compound, space group, case, method, work function Φ [eV]
V3IrAl2, P6/mmm, (0001) surface, DFT (PBEsol), 3.97
Sc2Co3Ge(11-22) slab, P6_3/mmc, -, r2SCAN meta-GGA, 3.85
Bi6Se(0001) slab, R-3m, -, r²SCAN+D4, 3.98
SmCoGe2(131) slab, Cmcm, ISPIN = 1, r2SCAN meta-GGA, 3.97